Calculated properties

hybrid DFT (HSE06) run on HfZrO4 in Cmmm, Rh on Hf's site (remark: a further charge may be stable) finished: lowest stable charge = -5 e